Simulation summary

[DFT-r2SCAN] Sc3GaAl2 [P4/mmm]: mean Bader charge on scandium atoms = 1.31 e, mean Bader charge on gallium atoms = -1.42 e, mean Bader charge on aluminum atoms = -1.25 e
[DFT-r2SCAN] Au3Sn2Ge [Cmc21]: mean Bader charge on gold atoms = -0.65 e, mean Bader charge on tin atoms = 0.73 e, mean Bader charge on germanium atoms = 0.51 e